Compound; Space group; Case; Functional; Remark; Result
adsorbate-free MgO(100); -; ordered monolayer of the thiol C10H5F17S (R-SH → RS* + H*, R = 1H,1H,2H,2H-perfluorodecyl, H* on a surface anion), 2-molecule cell, 3.79 molecules/nm²; BEEF-vdW on rev-vdW-DF2 geometries; "this kind of calculation missed its lab check; such changes were mostly too negative; protons moved, so the layer isn't quite the equation's product"; change in work function on coating (the step in the vacuum level, with no band bending) 2.16 eV
a-InZnO (In:Zn = 1:2); -; "Zn atom (bonded to 5 O; to 4 O without the defect; 2.34 Å from the defect) at interstitial H (charge +1; as a hydroxyl; nearest metals Zn at 2.3 Å, Zn at 2.5 Å, In at 2.7 Å, In at 2.7 Å and In at 2.7 Å)"; HSE06 on r2SCAN geometries; "such values missed their lab check; a learned potential made the glass"; quadrupole coupling C_Q of ⁶⁷Zn -24.3 MHz
Ge; Fd-3m; ordered alloy with Be on 1 of 16 Ge sites, neutral Ge15Be cell of symmetry F-43m; r2SCAN; -; mean lattice constant a (of the host's cell) 5.623 Å
layered hexagonal Zn0.67Mg0.33O (layers constrained to be planar) doped with 4.17% Li on the cation sublattice and charge-compensated by 2.08% vacancies on the O sublattice; -; zero external stress, random alloy modelled by one Zn30Mg16Li2O47 SQS; LDA; not checked against measurements; "lattice constant a 3.413 Å; lattice constant c 4.273 Å"